compound; case; functional; remark; r(P–nearest Si) [Å]
transition state for diffusion of P into the Si-terminated tetragonal MoSi2(112) surface; between the most stable absorbed states of P at depths ≤ 2.15 Å and 2.15–4.3 Å, at 1.2 atoms/nm²; rev-vdW-DF2; the saddle leads to a state with a displaced host atom; 2.20